Simulation summary

crystal & space group & method & remark & result \\
\hline
Zn2SeTe & P3m1 & PBEsol & - & c13 32.65 GPa; c33 111.9 GPa; c44 20.96 GPa; VRH Poisson's ratio 0.305; isotropic aggregate VP 4.027 km/s; transverse sound velocity vt of the polycrystalline aggregate 2.132 km/s \\
CsRbPbCl6 & F-43m & SevenNet-0 (machine-learned potential) & without LO-TO splitting & highest-frequency Γ mode without LO–TO splitting 262 cm-1 \\
InGa2Al3N6 & Pm & r2SCAN & - & lowest zone-centre optic mode frequency (negative when imaginary) 104.9 cm-1 \\
AlB3N4 & P-6m2 & r2SCAN+D3(BJ) & - & theoretical electronic band gap 3.9 eV \\